V_S–Cl complex near the a-HfO2/1L-WS2 interface, interface 1, 1.5 Å deep in the monolayer WS2 by HSE06+D3(BJ) (remark: one site in one model; shallow levels aren't counted; includes a wider rearrangement of the stack; its depth differs with its charge) → stable charge with the Fermi level at the VBM of monolayer WS2 1 e, stable charge with the Fermi level at the CBM of monolayer WS2 -3 e